First-principles data

ωB97X-D3(BJ) run on the gas-phase ligand exchange WBr5 + AlCl3 → WBr4Cl + AlBrCl2 finished: interatomic distance R(W-Cl) of the newly created bond in the first product = 2.21 Å, Mayer bond order of the new W-Cl bond in the first product = 1.25, Hirshfeld charge of W in the first product = 0.41 e, new Al–Br bond length in the second product = 2.22 Å, Mayer bond order of the new Al-Br bond in the second product = 1.27, Hirshfeld charge on Al in the second product = 0.51 e